{"compound": "TaNbN (tantalum niobium nitride)", "space_group": "P3m1, trigonal", "method": "GGA-PBEsol", "energy of formation [eV/atom]": -0.96}